Relaxed structures from a DFT study of these cases:
- C on O's site with added H near the interface of amorphous Al2O3 on amorphous InGaZn4O7
- C on O's site near the interface of amorphous Al2O3 on amorphous InGaZn4O7

They can include metastable forms and reference structures, such as a clean host or a free molecule. Learned potentials proposed many of the starting structures, and made any amorphous part.

A periodic cell (Al52CGa11In11O154Zn44, charge -2), relaxed in r2SCAN:
273
Lattice="11 0 0 0 11 0 0 0 25.5228" pbc="T T T"
Al 3.616 1.348 0.031
Zn 3.547 4.393 0.054
Zn 0.548 1.326 0.198
O 5.503 3.884 0.181
O 8.557 7.739 0.17
Al 10.668 4.572 0.35
Zn 2.216 6.977 0.408
Zn 5.071 8.622 0.38
Ga 6.641 0.486 0.525
Zn 10.502 7.9 0.483
O 7.008 9.719 0.574
In 7.551 5.797 0.68
O 3.196 8.842 0.797
O 2.968 5.593 1.444
O 5.979 7.185 1.419
Zn 8.613 2.273 1.454
O 3.943 1.849 1.694
O 10.417 1.528 1.82
O 6.865 1.336 2.136
O 7.747 3.947 2.065
O 10.836 4.452 2.136
O 0.855 7.589 2.109
In 7.726 8.429 2.114
In 5.688 3.17 2.283
Zn 4.441 6.504 2.394
O 8.621 6.554 2.542
Zn 1.328 5.684 2.593
Zn 2.362 8.887 2.652
Zn 10.739 10.856 2.788
O 9.53 9.341 2.902
O 1.672 10.668 2.941
Ga 3.038 0.928 3.05
Zn 0.312 2.745 3.157
O 4.843 4.855 3.313
In 8.914 4.79 3.646
Zn 10.463 7.68 3.571
O 3.784 7.891 3.63
O 6.924 9.569 3.629
O 2.142 2.412 3.775
O 4.378 10.962 3.832
Zn 6.269 0.61 3.876
O 5.492 2.506 4.367
O 1.948 5.447 4.438
Zn 5.286 8.879 4.485
Ga 8.618 10.008 4.557
O 10.168 3.311 4.687
In 3.398 3.807 4.675
O 10.258 0.137 4.757
Zn 5.718 5.709 4.827
O 0.881 8.331 4.876
O 9.947 6.234 4.984
Zn 2.579 7.295 5.086
O 7.666 0.426 5.341
O 7.543 4.989 5.284
Zn 0.909 10.251 5.341
O 6.303 7.339 5.589
O 8.909 8.564 5.648
Zn 4.269 0.422 5.734
In 0.359 4.787 5.717
Zn 9.423 1.565 5.894
Ga 8.077 6.832 5.92
O 4.635 4.624 6.082
O 2.418 0.153 6.161
In 6.427 3.194 6.201
O 5.14 9.728 6.211
O 1.83 3.529 6.565
In 10.662 7.895 6.641
O 3.258 7.751 6.818
Zn 6.674 10.8 6.938
O 5.378 1.424 7.002
Zn 1.542 1.592 6.988
O 8.197 2.445 7.144
O 0.559 6.117 7.389
Zn 5.381 8.184 7.355
O 0.673 9.522 7.39
O 10.712 1.466 7.538
Zn 2.738 9.561 7.499
O 8.799 6.942 7.687
Zn 4.703 5.156 7.929
O 6.22 4.001 8.218
Zn 2.319 6.776 8.157
Ga 1.959 3.77 8.436
O 6.812 9.558 8.412
Zn 9.739 2.849 8.532
Zn 4.282 1.158 8.599
O 5.567 6.748 8.609
Zn 0.039 10.855 8.646
O 2.552 2.056 8.767
Zn 7.062 2.356 8.826
Zn 10.183 5.713 8.88
O 3.854 10.273 8.917
O 3.054 5.117 8.97
Zn 7.212 5.554 9.023
O 0.386 3.985 9.335
O 8.788 4.447 9.324
In 8.38 8.479 9.279
O 2.175 7.873 9.675
O 9.552 10.16 9.718
O 5.786 1.296 9.886
O 8.655 2.016 10.085
O 10.281 7.21 10.128
Zn 5.727 10.105 10.077
O 1.195 10.973 10.229
O 7.488 7.017 10.459
Zn 5.434 6.983 10.629
In 2.896 9.577 10.741
Ga 8.58 0.358 10.862
In 2.177 1.692 10.938
Zn 3.604 5.121 10.878
Ga 0.935 7.36 10.897
O 3.756 3.119 11.13
Ga 8.495 3.652 11.137
O 6.686 3.855 11.24
O 4.778 8.76 11.223
Ga 5.485 2.446 11.31
Zn 0.411 4.417 11.297
O 7.261 10.218 11.297
Zn 10.841 10.084 11.443
O 3.471 0.306 11.831
O 9.628 4.979 11.839
Zn 8.919 6.936 11.788
O 1.549 5.894 11.902
O 1.15 8.808 12.008
O 0.726 2.695 12.083
O 9.775 0.435 12.261
C 4.737 5.835 12.253
O 9.379 8.629 12.67
Zn 6.538 5.317 12.794
O 8.507 2.676 12.905
O 5.826 1.528 12.967
Ga 10.236 2.039 13.141
Zn 4.735 7.64 13.058
Zn 7.695 9.552 13.053
Al 4.208 0.752 13.355
Zn 4.212 4.064 13.352
Al 2.01 6.232 13.673
O 8.06 6.276 13.664
Zn 10.979 8.59 13.709
Zn 9.726 5.34 13.826
O 3.438 2.203 13.868
O 2.928 7.715 13.882
Ga 7.095 2.426 14.095
Zn 1.656 2.807 14.108
O 6.271 8.348 14.145
O 2.557 4.662 14.27
O 0.339 6.703 14.334
O 4.186 10.232 14.342
O 0.343 1.337 14.385
O 10.564 3.768 14.388
O 6.288 4.065 14.373
O 7.193 10.615 14.635
O 1.159 9.726 14.763
Al 2.818 9.134 14.89
Al 7.532 7.357 14.997
Al 5.708 9.811 15.264
Al 0.361 0.091 15.543
O 7.814 1.883 15.775
O 8.923 7.989 15.876
Al 8.098 0.174 15.997
Al 5.894 4.714 16.044
O 9.733 10.524 15.995
Al 10.798 3.828 16.104
Al 3.028 4.45 16.123
O 4.397 5.721 16.059
O 4.603 3.283 16.201
Al 0.378 6.697 16.155
O 1.536 3.296 16.263
O 6.896 6.35 16.284
O 1.946 6.044 16.383
O 3.17 8.75 16.536
O 5.345 0.217 16.578
O 10.117 5.49 16.563
O 6.208 8.887 16.715
O 0.976 0.582 17.034
O 7.403 4.151 17.006
Al 9.761 9.025 16.963
Al 4.862 1.839 17.123
O 0.355 8.241 17.074
O 9.898 2.901 17.229
Al 1.655 2.05 17.538
Al 7.998 2.558 17.505
Al 8.496 5.451 17.472
Al 3.472 6.367 17.502
O 7.723 10.943 17.745
Al 6.393 7.462 17.808
Al 1.979 8.74 17.791
O 3.309 1.563 17.973
O 3.179 4.631 18.024
Al 6.039 10.233 17.974
O 6.205 2.314 18.244
O 5.02 6.562 18.488
O 7.766 6.627 18.61
O 2.503 7.314 18.66
O 9.534 9.451 18.688
O 2.171 10.083 18.889
O 1.105 2.942 18.961
O 8.825 1.889 19.054
Al 10.209 3.101 19.079
O 9.176 4.598 19.055
O 6.014 8.83 19.121
Al 8.934 0.131 19.229
O 5.065 0.117 19.346
Al 3.31 0.371 19.277
Al 2.538 4.161 19.559
Al 5.76 3.083 19.739
O 6.466 4.673 20.086
O 1.151 5.332 20.06
Al 8.202 5.625 20.132
Al 5.207 5.914 20.107
Al 10.023 8.502 20.075
O 3.964 3.059 20.176
O 0.741 8.418 20.226
O 10.684 0.27 20.308
Al 2.03 7.004 20.342
O 9.381 6.978 20.478
Al 1.179 10.162 20.463
Al 5.051 8.631 20.586
O 7.774 10.822 20.574
O 3.588 5.556 20.671
Al 6.109 0.316 20.834
O 2.463 0.425 20.846
O 10.502 3.071 20.943
O 3.33 8.336 21.02
O 5.953 2.038 21.172
O 5.857 7.145 21.221
Al 0.538 4.416 21.413
Al 10.736 1.471 21.673
O 9.512 9.182 21.654
O 5.326 9.976 21.681
Al 4.33 2.586 21.884
O 2.138 3.798 22.038
O 8.359 5.552 22.022
O 1.837 6.642 22.157
Al 9.033 7.299 22.192
Al 8.42 10.496 22.242
O 0.955 10.072 22.42
O 9.238 1.147 22.549
Al 3.271 5.323 22.517
Al 2.349 0.32 22.63
O 3.98 1.131 22.822
O 4.707 4.058 22.842
Al 2.986 8.055 22.779
O 1.063 1.634 22.938
O 6.855 0.3 23.05
O 10.764 4.835 22.972
O 7.637 7.928 23.021
Al 5.978 7.205 23.098
O 4.213 6.803 23.195
Al 8.935 4.591 23.345
O 10.435 7.494 23.291
O 7.54 3.374 23.41
Al 10.621 9.303 23.407
Al 5.085 10.548 23.403
O 3.274 9.824 23.508
Al 7.897 1.658 23.576
Al 0.815 6.358 23.675
Al 1.631 3.272 23.766
O 8.977 9.945 23.911
Al 6.032 4.208 24.022
O 2.264 5.085 24.102
O 5.754 8.848 24.105
O 6.543 5.865 24.219
O 1.936 7.856 24.249
Al 7.706 8.884 24.561
O 3.012 2.743 24.758
Al 2.117 9.56 25.021
O 5.045 0.394 25.106
O 0.384 3.158 25.105
O 9.061 4.726 25.129
O 0.294 9.523 25.127
O 8.011 1.477 25.3
O 2.168 0.328 25.438
O 0.327 6.143 25.442

A periodic cell (Al52CGa11In11O154Zn44, charge +4), relaxed in r2SCAN:
273
Lattice="11 0 0 0 11 0 0 0 25.5228" pbc="T T T"
Al 3.62 1.319 0.004
Zn 3.522 4.288 0.041
Zn 0.567 1.289 0.184
O 5.469 3.792 0.161
O 8.595 7.74 0.221
Al 10.704 4.527 0.344
Zn 2.341 6.876 0.288
Zn 5.113 8.631 0.426
Ga 6.648 0.477 0.512
Zn 10.554 7.844 0.458
O 7.024 9.71 0.613
In 7.601 5.822 0.693
O 3.212 8.771 0.769
Zn 8.613 2.329 1.369
O 3.001 5.539 1.428
O 6.034 7.195 1.47
O 3.885 1.912 1.663
O 10.418 1.563 1.816
O 6.854 1.373 2.11
O 7.751 3.979 2.067
O 10.852 4.441 2.143
O 0.844 7.588 2.13
In 5.691 3.187 2.245
In 7.754 8.448 2.17
Zn 4.461 6.499 2.354
Zn 1.341 5.696 2.536
O 8.702 6.596 2.602
Zn 2.353 8.858 2.562
Zn 10.635 10.899 2.738
Ga 3.031 0.955 2.988
O 1.649 10.671 2.953
O 9.534 9.354 3.061
Zn 0.325 2.77 3.169
O 4.907 4.876 3.312
In 8.95 4.803 3.634
Zn 10.49 7.666 3.551
O 3.79 7.899 3.6
O 6.964 9.585 3.722
Zn 6.338 0.596 3.808
O 4.393 10.975 3.751
O 2.137 2.374 3.889
O 5.392 2.479 4.408
O 1.948 5.475 4.422
Zn 5.187 9.046 4.37
In 3.444 3.872 4.601
O 10.236 3.404 4.748
Ga 8.675 10.033 4.686
O 10.321 0.224 4.8
Zn 5.782 5.814 4.791
O 0.979 8.44 4.894
Zn 1.134 10.386 4.919
O 9.936 6.382 5.056
Zn 2.636 7.281 5.062
O 7.57 5.011 5.259
O 7.67 0.484 5.362
Zn 4.298 0.691 5.586
O 6.435 7.417 5.589
In 0.386 4.925 5.753
Zn 9.389 1.639 5.877
Ga 8.209 6.879 5.909
O 4.638 4.735 6.045
O 8.974 8.754 6.019
O 2.425 0.275 6.092
In 6.421 3.31 6.14
O 4.949 9.816 6.176
Zn 1.31 1.727 6.49
O 1.81 3.584 6.643
In 10.895 8.15 6.662
O 3.292 7.707 6.827
Zn 6.56 10.86 6.851
O 5.349 1.522 7.041
O 8.199 2.557 7.126
Zn 5.341 8.144 7.127
Zn 2.977 9.665 7.222
O 0.594 6.284 7.415
O 10.732 1.538 7.556
O 8.689 6.838 7.752
Zn 4.628 5.19 7.911
O 1.016 9.399 7.882
O 6.215 4.142 8.185
Zn 2.33 6.907 8.271
O 6.704 9.731 8.408
Zn 4.161 1.324 8.53
Zn 9.715 2.931 8.523
Ga 1.917 3.715 8.493
O 5.52 6.84 8.553
Zn 0.15 10.975 8.623
Zn 7.024 2.465 8.713
Zn 7.299 5.676 8.777
Zn 10.243 5.79 8.872
In 8.334 8.594 8.919
O 3.907 10.324 8.899
O 3.026 5.116 9.015
O 2.632 2.199 9.206
O 0.345 4.061 9.349
O 8.78 4.535 9.356
O 9.497 10.203 9.597
O 5.704 1.613 9.885
Zn 5.622 10.545 9.945
O 8.543 2.126 10.095
O 2.686 7.612 10.056
O 10.58 7.163 10.212
O 7.574 7.212 10.323
Zn 5.644 7.498 10.271
O 1.063 0.113 10.4
In 2.616 9.693 10.431
Ga 8.441 0.389 10.635
Zn 3.147 5.059 10.944
Ga 8.419 3.814 11.094
Ga 1.17 7.263 11.089
In 2.247 1.708 11.246
Ga 5.508 2.698 11.327
Zn 0.299 4.414 11.298
Zn 10.665 9.94 11.331
O 7.03 10.405 11.257
O 6.617 4.176 11.412
O 3.796 0.114 11.497
O 3.848 3.44 11.634
Zn 9.036 7.004 11.59
O 9.58 5.075 11.853
O 5.17 8.073 12.026
O 1.201 8.861 11.978
O 0.551 2.659 12.05
O 1.679 5.735 12.08
O 9.475 0.305 12.202
O 9.367 8.67 12.546
O 8.475 2.79 12.905
Zn 6.487 5.494 12.878
C 5.692 7.356 12.918
Zn 7.949 9.919 12.928
Ga 10.089 1.876 12.963
Al 4.204 0.541 13.136
O 5.652 1.72 13.073
O 2.938 1.689 13.487
Zn 10.934 8.609 13.631
Zn 4.223 3.294 13.806
Zn 9.696 5.344 13.816
O 8.084 6.296 13.761
O 2.991 7.462 14.041
Ga 7.113 2.534 14.11
Zn 1.413 2.785 14.11
Al 1.92 6.021 14.074
O 5.983 7.964 14.073
O 4.157 10.153 14.227
O 6.13 4.134 14.322
O 2.76 4.431 14.274
O 0.221 6.801 14.281
O 10.993 1.384 14.42
O 10.796 4.003 14.434
O 1.116 9.803 14.581
O 7.109 10.364 14.624
Al 2.704 9.112 14.652
Al 7.528 7.278 15.088
Al 5.53 9.957 15.347
Al 0.268 0.072 15.477
Zn 4.39 7.336 15.515
O 7.728 1.789 15.717
O 9.671 10.41 15.897
Al 8.046 0.065 15.952
O 1.713 5.796 16.009
O 8.817 7.907 16.037
O 4.533 3.175 16.069
Al 5.879 4.667 16.076
Al 0.231 6.71 16.097
Al 10.851 3.876 16.159
Al 2.877 4.313 16.179
O 6.529 6.385 16.203
O 1.51 3.108 16.269
O 4.24 5.604 16.281
O 3.138 8.753 16.328
O 5.296 0.213 16.587
O 5.937 8.771 16.62
O 10.115 5.49 16.673
O 7.44 4.167 16.896
O 0.919 0.442 16.986
O 0.377 8.244 16.976
Al 9.748 9.001 16.993
Al 4.812 1.815 17.165
O 9.839 2.951 17.201
Al 7.996 2.525 17.441
Al 1.599 1.881 17.574
Al 8.642 5.262 17.642
Al 2.012 8.681 17.697
O 7.677 10.769 17.669
Al 3.576 6.016 17.936
Al 6.398 7.365 17.86
O 3.281 1.476 17.977
Al 6.007 10.168 18.005
O 3.014 4.394 18.069
O 6.19 2.365 18.172
O 2.477 7.193 18.536
O 5.122 6.358 18.628
O 7.788 6.502 18.552
O 9.54 9.383 18.696
O 2.248 9.98 18.831
O 8.797 1.768 18.945
O 1.044 2.777 18.982
Al 10.185 2.965 19.118
O 5.981 8.717 19.067
O 9.153 4.463 19.167
Al 8.955 0.038 19.253
O 5.121 0.081 19.345
Al 3.352 0.282 19.293
Al 2.476 3.961 19.729
Al 5.813 2.996 19.763
O 1.112 5.263 20.016
O 0.742 8.345 20.138
Al 10.014 8.421 20.084
O 4.012 2.954 20.187
O 6.523 4.572 20.159
Al 8.19 5.542 20.221
O 10.679 0.213 20.267
Al 5.268 5.785 20.298
Al 1.98 6.941 20.309
Al 1.18 10.089 20.424
O 9.346 6.909 20.485
O 3.58 5.469 20.62
Al 5.063 8.534 20.593
O 7.78 10.716 20.557
O 2.458 0.344 20.805
Al 6.146 0.237 20.919
O 3.328 8.231 20.944
O 10.465 2.996 20.954
O 6.028 1.974 21.178
O 5.914 7.092 21.261
Al 0.454 4.394 21.394
Al 10.741 1.393 21.673
O 9.527 9.111 21.652
O 5.312 9.876 21.672
Al 4.416 2.509 21.906
O 2.096 3.76 21.917
O 8.353 5.511 22.073
O 1.821 6.585 22.116
Al 9.024 7.254 22.223
Al 8.436 10.419 22.245
O 0.961 9.999 22.365
O 9.231 1.078 22.518
Al 3.254 5.272 22.497
Al 2.363 0.251 22.591
Al 2.973 8.007 22.733
O 4.015 1.04 22.77
O 4.726 4.029 22.803
O 1.085 1.567 22.904
O 6.846 0.239 22.991
O 10.753 4.782 22.978
O 4.209 6.759 23.15
O 7.645 7.893 23.068
Al 5.981 7.18 23.163
O 10.436 7.442 23.302
O 7.536 3.331 23.42
Al 8.933 4.533 23.382
Al 10.639 9.253 23.405
Al 5.079 10.473 23.41
Al 7.894 1.607 23.542
O 3.267 9.772 23.482
Al 1.62 3.207 23.708
Al 0.809 6.305 23.658
O 8.998 9.908 23.912
Al 6.031 4.173 24.034
O 2.261 5.011 24.046
O 5.756 8.816 24.137
O 1.939 7.804 24.209
O 6.527 5.832 24.275
Al 7.737 8.863 24.597
O 3.026 2.672 24.654
Al 2.133 9.514 25.006
O 5.049 0.355 25.104
O 0.407 3.111 25.086
O 0.319 9.483 25.112
O 9.08 4.685 25.16
O 8.024 1.43 25.271
O 0.384 6.092 25.447
O 2.188 0.273 25.483

A periodic cell (Al52CGa11In11O154Zn44), relaxed in r2SCAN:
273
Lattice="11 0 0 0 11 0 0 0 25.5228" pbc="T T T"
Al 3.619 1.354 0.048
Zn 3.564 4.4 0.047
Zn 0.552 1.333 0.204
O 5.516 3.897 0.171
O 8.559 7.753 0.169
Al 10.681 4.579 0.353
Zn 2.239 6.975 0.384
Zn 10.511 7.903 0.442
Zn 5.084 8.635 0.379
Ga 6.641 0.502 0.519
O 7.004 9.733 0.577
In 7.557 5.816 0.667
O 3.204 8.846 0.791
Zn 8.609 2.306 1.425
O 2.983 5.603 1.44
O 5.999 7.2 1.43
O 3.947 1.871 1.707
O 10.415 1.556 1.827
O 6.863 1.372 2.122
O 7.749 3.983 2.061
O 10.845 4.471 2.143
O 0.867 7.602 2.088
In 7.74 8.454 2.119
In 5.688 3.199 2.278
Zn 4.452 6.52 2.388
Zn 1.347 5.697 2.586
O 8.672 6.594 2.556
Zn 2.356 8.9 2.629
Zn 10.714 10.894 2.79
O 9.537 9.361 2.945
O 1.664 10.678 3.034
Ga 3.039 0.954 3.053
Zn 0.317 2.772 3.169
O 4.843 4.871 3.322
Zn 10.475 7.681 3.523
In 8.925 4.815 3.638
O 3.784 7.913 3.622
O 6.949 9.613 3.631
O 2.145 2.429 3.803
O 4.388 10.991 3.832
Zn 6.293 0.641 3.86
O 5.481 2.521 4.386
O 1.939 5.466 4.45
Zn 5.267 8.963 4.417
Ga 8.638 10.032 4.589
O 10.175 3.357 4.704
In 3.406 3.836 4.683
O 10.275 0.173 4.782
Zn 5.717 5.744 4.827
O 0.907 8.37 4.848
O 9.941 6.303 5.015
Zn 2.593 7.307 5.076
Zn 1.002 10.311 5.206
O 7.67 0.463 5.345
O 7.547 5.015 5.275
O 6.34 7.394 5.504
Zn 4.272 0.505 5.719
In 0.36 4.815 5.739
O 8.904 8.649 5.778
Zn 9.413 1.587 5.912
Ga 8.107 6.871 5.876
O 4.628 4.671 6.102
O 2.424 0.202 6.196
In 6.426 3.25 6.188
O 5.105 9.773 6.184
O 1.812 3.547 6.622
In 10.728 7.933 6.593
O 3.235 7.753 6.835
Zn 6.653 10.839 6.908
O 5.367 1.471 7.045
Zn 1.489 1.62 7.003
O 8.176 2.475 7.154
Zn 5.314 8.168 7.192
O 0.561 6.149 7.412
O 0.725 9.496 7.465
Zn 2.759 9.593 7.47
O 10.674 1.485 7.59
O 8.75 6.894 7.689
Zn 4.667 5.134 7.998
O 6.234 4.057 8.22
Zn 2.335 6.764 8.206
O 5.625 6.793 8.449
O 6.777 9.697 8.443
Ga 1.948 3.791 8.489
Zn 4.224 1.173 8.593
Zn 9.67 2.874 8.556
Zn 0.013 10.849 8.635
O 2.514 2.063 8.849
Zn 6.96 2.353 8.785
Zn 7.306 5.659 8.798
Zn 10.228 5.722 8.927
O 3.861 10.275 8.956
O 3.064 5.093 9.077
In 8.355 8.537 9.084
O 0.358 3.984 9.375
O 8.756 4.495 9.357
O 9.485 10.172 9.701
O 2.336 7.726 9.822
O 5.668 1.422 9.948
O 8.506 2.082 10.098
Zn 5.695 10.201 10.08
O 10.43 7.144 10.224
O 1.145 10.913 10.247
Zn 5.534 7.146 10.359
O 7.569 7.132 10.358
In 2.843 9.561 10.716
Ga 8.514 0.398 10.824
In 2.1 1.635 10.955
Ga 1.067 7.237 11.028
Ga 8.35 3.737 11.12
Zn 3.391 5.029 11.238
Zn 0.355 4.374 11.334
O 4.772 8.753 11.266
Ga 5.352 2.509 11.389
O 3.607 3.096 11.428
O 6.509 3.993 11.429
Zn 10.749 9.955 11.4
O 7.125 10.404 11.392
Zn 8.967 6.962 11.703
O 3.459 0.261 11.833
O 9.574 4.962 11.84
C 5.008 5.919 11.77
O 1.649 5.735 12.031
O 1.185 8.779 12.032
O 0.69 2.648 12.127
O 9.739 0.41 12.188
O 9.412 8.648 12.64
O 8.435 2.658 12.864
Zn 6.439 5.419 12.981
Zn 4.871 7.847 12.992
Zn 7.782 9.617 13.027
O 5.605 1.666 13.132
Ga 10.167 1.977 13.11
Al 4.112 0.528 13.417
O 8.058 6.253 13.674
Zn 0.03 8.573 13.679
Zn 9.707 5.287 13.789
O 3.102 7.496 13.825
Al 2.033 6.058 13.998
Ga 7.122 2.415 14.119
Zn 1.57 2.689 14.116
Zn 4.333 3.247 14.11
O 6.404 8.347 14.135
O 2.736 4.411 14.222
O 0.254 6.672 14.222
O 3.184 1.651 14.303
O 4.271 9.973 14.325
O 0.209 1.231 14.382
O 10.535 3.716 14.388
O 6.228 4.058 14.403
O 7.235 10.675 14.608
O 1.286 9.603 14.806
Al 2.907 8.89 14.909
Al 7.626 7.336 15.019
Al 5.823 9.786 15.273
Al 0.412 10.986 15.522
O 7.83 1.904 15.769
O 9.109 7.817 15.875
O 9.752 10.418 15.947
Al 8.176 0.198 15.978
O 4.369 5.684 16.013
O 1.851 6.02 15.971
Al 10.766 3.764 16.11
Al 2.966 4.437 16.143
Al 5.921 4.777 16.096
Al 0.206 6.72 16.052
O 4.588 3.239 16.172
O 1.5 3.254 16.257
O 6.844 6.383 16.253
O 5.342 0.157 16.565
O 10.133 5.414 16.593
O 3.228 8.408 16.567
O 6.428 8.914 16.709
O 0.947 0.519 17.031
O 7.414 4.162 17.021
Al 9.782 8.98 16.985
Al 4.844 1.778 17.118
O 0.379 8.203 17.068
O 9.866 2.855 17.254
Al 3.533 6.487 17.407
Al 1.629 1.99 17.524
Al 7.974 2.529 17.54
Al 8.575 5.38 17.554
O 7.768 0.04 17.726
Al 6.444 7.465 17.809
Al 1.972 8.666 17.812
O 3.07 4.732 17.931
O 3.296 1.534 17.951
Al 6.113 10.257 17.99
O 6.175 2.33 18.209
O 5.048 6.549 18.436
O 7.806 6.611 18.586
O 2.452 7.212 18.626
O 9.501 9.438 18.679
O 2.241 10.038 18.844
O 1.107 2.929 18.926
O 8.793 1.916 19.12
Al 10.214 3.078 19.111
O 9.201 4.588 19.105
O 5.989 8.824 19.081
O 5.109 0.14 19.336
Al 8.96 0.152 19.254
Al 3.347 0.347 19.264
Al 2.515 4.179 19.484
Al 5.755 3.096 19.725
O 3.953 3.106 20.106
O 6.47 4.689 20.061
O 1.146 5.297 20.066
Al 5.204 5.928 20.085
Al 10.018 8.503 20.074
Al 8.201 5.625 20.163
O 0.744 8.411 20.159
O 10.69 0.26 20.267
Al 2.037 6.965 20.333
Al 1.197 10.143 20.428
O 9.362 6.99 20.483
O 3.58 5.581 20.639
Al 5.047 8.645 20.576
O 7.766 10.805 20.56
O 2.459 0.422 20.801
Al 6.117 0.347 20.879
O 10.544 3.037 20.95
O 3.317 8.34 20.986
O 5.918 2.073 21.157
O 5.863 7.159 21.193
Al 0.576 4.375 21.428
Al 10.752 1.436 21.677
O 9.531 9.191 21.652
O 5.304 9.985 21.669
Al 4.266 2.633 21.851
O 2.192 3.765 22.048
O 8.371 5.551 22.035
O 1.836 6.641 22.144
Al 9.035 7.298 22.202
Al 8.413 10.485 22.233
O 0.958 10.071 22.371
O 9.239 1.132 22.528
Al 3.289 5.337 22.512
Al 2.356 0.321 22.593
O 3.97 1.149 22.777
O 4.719 4.086 22.816
Al 2.977 8.071 22.758
O 1.073 1.619 22.943
O 6.842 0.323 22.997
O 10.789 4.818 22.97
O 7.635 7.947 23.006
Al 5.978 7.221 23.087
O 4.215 6.829 23.166
Al 8.958 4.581 23.349
O 10.44 7.496 23.29
O 7.554 3.379 23.402
Al 10.622 9.313 23.384
Al 5.072 10.565 23.395
O 3.262 9.848 23.498
Al 7.903 1.661 23.557
Al 0.824 6.358 23.668
Al 1.648 3.267 23.779
O 8.969 9.951 23.903
Al 6.041 4.219 24.004
O 2.28 5.093 24.094
O 5.755 8.867 24.099
O 6.54 5.882 24.211
O 1.941 7.867 24.235
Al 7.702 8.893 24.558
O 3.029 2.742 24.759
Al 2.122 9.573 25.02
O 5.047 0.415 25.091
O 0.399 3.162 25.112
O 9.073 4.731 25.132
O 0.298 9.541 25.099
O 8.016 1.474 25.283
O 0.342 6.146 25.435
O 2.175 0.326 25.506
